First-principles data

r²SCAN ΔSCF on r²SCAN+rVV10 geometries run on bare (001) surface of C54-TiSi2, surface Ti atom (bonded to 8 Si, and to Cl and Mo of the adsorbate; level with the adsorbate-free surface's top heavy atom) beside intact adsorbed MoO2Cl2, adsorbed at a surface density of 0.64 × 10¹⁴ per cm² (remark: its lab check passed, but had no case like this; the thin slab distorts; the surface is metastable, as it has a lower form; partly dissociated, with a bond stretched by over 18%; at best metastable, as a reacted form is lower) finished: E_B(Ti 2p3/2) − E_B(substrate Ti 2p3/2) = 0.64 eV, Ti 2p3/2 CLS in the initial-state approximation, relative to the substrate peak = 0.91 eV, screening component of the substrate-referenced titanium 2p3/2 binding-energy shift = -0.27 eV
PBEsol ΔSCF on r²SCAN+rVV10 geometries run on bare TiN(100), surface Ti atom (bonded to 5 N, and to S of the adsorbate; 0.1 Å below the adsorbate-free surface's top heavy atom) beside intact adsorbed HexSH, coverage 0.86 per nm² (remark: its lab check passed, but had no case like this) finished: E_B(Ti 2p3/2) − E_B(substrate Ti 2p3/2) = 0.06 eV